First-principles data

Formula & Symmetry & Method & Formation enthalpy [eV atom⁻¹] \\
\hline
LaTaO₄ & C2/c, monoclinic & SevenNet-0 (machine-learned potential) & -3.30 \\